At the Boltzmann equation in r2SCAN, with B's mass set to 27 level, Al1 B1 N2 in I-42d, No. 122 (temperature: 300, grain: 20, mass of: B, mass: 27.0) shows an orientation-averaged phonon thermal conductivity at 300 K from the Boltzmann transport equation using r²SCAN and a modified mass for one element of 85.22 W/(m·K), a largest eigenvalue of κ_lat (r2SCAN, phonon BTE, T = 300 K, one element's mass altered) of 90.97 W/(m·K), a smallest principal component of the lattice thermal conductivity tensor at 300 K from the Boltzmann transport equation with r²SCAN and a modified mass for one element of 73.70 W/(m·K), a ratio of κph along the most conductive direction to that along the least conductive at 300 K with one element assigned a different mass (Boltzmann transport, r²SCAN meta-GGA) of 1.23, a mean phonon thermal conductivity of the isotopically pure crystal at 300 K from the Boltzmann transport equation in r2SCAN, with the mass of one element altered of 93.52 W/(m·K) and a r²SCAN BTE mode-averaged phonon linewidth normalized by frequency at 300 K with mass substitution on one element of 0.30 %.
According to r2SCAN, the (1 1 0) surface of B4 La1 W1 in Cmmm, No. 65 has an E_vac − EF of 3.4 eV.
According to r2SCAN+rVV10, F7 H3 Li2 Mg3 Rb2 in Immm, No. 71 has a computed bandgap energy of 6.5 eV.
At the r2SCAN level, C3 Ca2 Mg1 O9 in P-3c1, No. 165 shows a mean atomic volume of 11 Å^3/atom.
According to r2SCAN's bands fitted to HSE06's (with spin-orbit coupling), C in Immm, No. 71 has a HSE06+SOC band gap of the bands used of 1.36 eV.
At the linear response in r2SCAN level, C5 N1 Nb6 in C2/m, No. 12 shows a total EPC strength of 0.98.
At the PBEsol level, Sc6 Se8 Y1 in Fm-3m, No. 225 shows a mass per unit volume of 5.24 g/cm^3, an energy relative to competing phases of 21 meV atom⁻¹ and a Fermi-level density of states of 0.45 per eV per atom.
According to r2SCAN, Ca1 Cd1 Pt2 Sr1 in Pnma, No. 62 has a compression modulus of 65 GPa.
At the PBEsol level, CaTiTa3V2Co2Ru4Sb7 in R3m shows an enthalpy of formation of -0.4 eV atom⁻¹.
At the HSE06 level, Ca2 Ir1 Nb1 O6 in P21/c, No. 14 shows a computed bandgap energy of 2.5 eV.
At the Ziman's formula (on r2SCAN's electron-phonon coupling, with PBEsol's spin-orbit correction) level, ordered Hf0.5Zr0.5Al3 in I4/mmm, No. 139 (spin-orbit: if heavy) shows a phonon-limited TCR at 300 K (r2SCAN, including any SOC correction) of 0.396 % per K.
According to HSE06, (OF2)(PF5) in Pm has a computed bandgap energy of 6.2 eV.
At the r2SCAN level, the (0 0 1) surface of Ag1 Al3 As2 Se2 in P-4m2, No. 115 shows a surface energy γ of 0.3 J m⁻².
At the r2SCAN level, Ge1 La2 Nb2 O12 Th1 in C2/c, No. 15 shows a mean atomic volume of 14 Å^3/atom.
According to rev-vdW-DF2, Pd3Sb2Te2 in R-3m has an enthalpy of formation of -0.3 eV atom⁻¹.
At the r2SCANh level, Ge2 In4 Mg1 N8 Zn1 in P1, No. 1 (remark: without LO-TO splitting) shows a highest optical phonon frequency at Γ of 733 cm⁻¹.
According to r2SCAN+U, Ga1 Na4 O4 V1 in R-3m, No. 166 has a magnetization M of 0.0 μB/atom.
At the r2SCAN level, Al2 Mg1 S4 in Cmcm, No. 63 shows a magnetization M of 0.0 μB/atom.
According to strained cells' stresses (r2SCAN+rVV10), TlSe-type TlInS2 (temperature: 300, bands: hse06, carriers: electrons, doping: 19) has an AMSET input longitudinal modulus of 57 GPa.
At the r2SCAN+D4 level, HfZrMoTe2 in I4mm shows a mass per unit volume of 8.66 g/cm^3 and a Fermi-level density of states of 0.422 per eV per atom.
At the r2SCAN level, the (1 1 0) surface of N2 Sc1 Zr1 in P4/mmm, No. 123 shows a surface energy γ of 1.5 J m⁻².
According to r2SCAN, Re4Os2Ir in P21/m has a Fermi-level density of states of 0.64 per eV per atom.
At the r2SCAN level, the (2 1 0) surface of Ca1 Mn1 Sb3 in Pbcm, No. 57 shows an E_vac − EF of 4.1 eV.
According to HSE06, As3 Cu1 K3 Li1 Si1 in P21/m, No. 11 has a computed lowest direct bandgap of 1.09 eV and a computed Eg (with SOC) of 0.99 eV.
According to r2SCAN+rVV10, Cs1 S6 Sn4 Tl3 in P-1, No. 2 has a lattice contribution to the thermal conductivity at 300 K, maximized over direction (Boltzmann equation, r2SCAN functional) of 0.64 W/(m·K).
At the r2SCAN level, the (1 1 0) surface of hexagonal tungsten bronze-type AlF3 shows an ionization energy of 10.5 eV.
According to r2SCAN+rVV10, As2 Sn1 Zn1 in P-42c, No. 112 has an enthalpy of formation of -0.2 eV atom⁻¹. When As2 Sn1 Zn1 (I-42d) is measured, the formation enthalpy is -58.6 kJ/mol.
At the r2SCAN level, Ga12 Pd1 Pt4 in P-3m1, No. 164 shows a mass per unit volume of 9.51 g/cm^3, an energy relative to competing phases of 50 meV atom⁻¹, a cohesion energy of 4.05 eV atom⁻¹ and a Fermi-level density of states of 0.39 per eV per atom.
According to r2SCAN+rVV10, Ag1 Rb2 Se4 V1 in P42/nnm, No. 134 has a G of 14 GPa and a Young modulus of 36 GPa.
According to r2SCAN+rVV10, ordered Cd0.5Zn0.5Sb2 in P41, No. 76 (temperature: 300) has a c-axis lattice thermal conductivity at 300 K from the Boltzmann transport equation with r2SCAN of 3.11 W/(m·K).
At the r2SCAN level, Ni1 Rh2 Y3 in Pnma, No. 62 shows an enthalpy of formation of -0.7 eV atom⁻¹.
According to r2SCAN, Cu3 Ni1 Sr4 in P-6m2, No. 187 has a magnetization M of 0.0 μB/atom.